DFT results

Within SevenNet-0+D3(BJ) (machine-learned potential), Zr2SnSiO8 (Imm2) is found to have a bulk modulus B$_{0}$ of 201 GPa.

Within SevenNet-0 (machine-learned potential), Mn$_{2}$Na$_{3}$AsO$_{6}$ (C2/m, #12) is found to have a bulk modulus B$_{0}$ of 88 GPa.

Within DFT (PBEsol), AlZnSbSe (R3m, #160) is found to have a bulk modulus B$_{0}$ of 55 GPa.

Within DFT (PBEsol), Zr4P (Pm-3m) is found to have a bulk modulus B$_{0}$ of 113 GPa.

Within DFT (PBEsol), Cs$_{2}$TeO$_{4}$ (I4/mmm, #139) is found to have a bulk modulus B$_{0}$ of 42 GPa.

CoCu$_{7}$ (I4/mmm, #139) was studied in PET-OMat-S (machine-learned potential), where its bulk modulus B$_{0}$ equals 147 GPa.

LaO$_{2}$ (Fm-3m, #225) was studied in DFT-LDA (remark: doubtful: the cell is unstable against strain in DFT), where its bulk modulus B$_{0}$ equals 136 GPa.

Within HSEsol, Zr$_{6}$C (P-31m, #162) is found to have a bulk modulus B$_{0}$ of 111 GPa.

Within DFT (PBEsol), YAg2Ga2 (I4/mmm) (on the lattice of YAg2Si2) is found to have a bulk modulus B$_{0}$ of 127 GPa.

IrFeNb$_{2}$ (P4/mmm, #123) was studied in MACE-MPA-0 (machine-learned potential), where its bulk modulus B$_{0}$ equals 176 GPa.

Within PET-OMat-S (machine-learned potential), PdYGeSi (Cmcm, #63) is found to have a bulk modulus B$_{0}$ of 99 GPa.

Within DFT (PBEsol), K$_{2}$Cs$_{4}$SbP (P-6m2, #187) is found to have a bulk modulus B$_{0}$ of 12 GPa.

HfZrAl (P63/mmc) was studied in r2SCAN meta-GGA, where its bulk modulus B$_{0}$ equals 113 GPa.

AgPt$_{4}$Ca (F-43m, #216) was studied in PET-OMat-S (machine-learned potential), where its bulk modulus B$_{0}$ equals 142 GPa.

Within r2SCAN meta-GGA, La3CuTiS7 (P63) is found to have a bulk modulus B$_{0}$ of 64 GPa.

Within PET-OMat-S (machine-learned potential), PdIrFe$_{4}$Si$_{2}$ (P-4m2, #115) is found to have a bulk modulus B$_{0}$ of 188 GPa.

Si3P4 (P-43m) (on the lattice of Si3As4) was studied in r2SCAN meta-GGA, where its bulk modulus B$_{0}$ equals 44 GPa.

Nb$_{3}$SiC (Cmcm, #63) was studied in PET-MAD-S 1.6 (machine-learned potential), where its bulk modulus B$_{0}$ equals 208 GPa.

Co$_{10}$TiNb (R-3, #148) was studied in SevenNet-l3i5 (machine-learned potential), where its bulk modulus B$_{0}$ equals 156 GPa.

hexagonal ZnTe (P6$_{3}$mc, #186) was studied in Stillinger-Weber (force field), where its bulk modulus B$_{0}$ equals 51 GPa. Measurements on ZnTe (cubic ZnS type, F-43m) find a bulk modulus of 51 GPa (mean cation polyhedral modulus, equals crystal's by symmetry).

Cs4RbKSb2 (P-6m2) was studied in PET-MAD-S 1.6 (machine-learned potential), where its bulk modulus B$_{0}$ equals 10 GPa.

Cu$_{8}$Ni$_{2}$IrRu (I4/mmm, #139) was studied in DFT (PBEsol), where its bulk modulus B$_{0}$ equals 205 GPa.

Within PET-OMAD-S (machine-learned potential), Ga$_{2}$Ag$_{2}$STe$_{3}$ (P1, #1) (P1 ordering, 58% unlike pairs) is found to have a bulk modulus B$_{0}$ of 47 GPa.

Within DFT (PBEsol), TaWIrRh5 (Amm2) is found to have a bulk modulus B$_{0}$ of 318 GPa.

BaGe$_{3}$O$_{4}$ (P-62c, #190) was studied in r2SCAN meta-GGA, where its bulk modulus B$_{0}$ equals 44 GPa.

Within DFT (PBEsol), MoO$_{2}$ (Pa-3, #205) (in the unit cell of RuO$_{2}$) (remark: doubtful) is found to have a bulk modulus B$_{0}$ of 358 GPa.

Within r2SCAN meta-GGA, NbTi$_{3}$Li$_{2}$O$_{8}$ (P4$_{3}$32, #212) is found to have a bulk modulus B$_{0}$ of 136 GPa.

SnCd$_{4}$Se$_{2}$Te$_{3}$ (Imm2, #44) was studied in PET-OMAD-S (machine-learned potential), where its bulk modulus B$_{0}$ equals 56 GPa.

Within r2SCAN meta-GGA, Hf2ReRh (P4/mmm) (on the lattice of Hf2MnRh) is found to have a bulk modulus B$_{0}$ of 266 GPa.

Within r2SCAN meta-GGA, WCu4 (I4/m) is found to have a bulk modulus B$_{0}$ of 196 GPa.

Within r2SCAN meta-GGA, Al$_{3}$Co$_{2}$W$_{3}$ (P-62m, #189) is found to have a bulk modulus B$_{0}$ of 208 GPa.

Within DFT (PBEsol), NiCo$_{5}$Fe$_{2}$ (I4/mmm, #139) is found to have a bulk modulus B$_{0}$ of 230 GPa.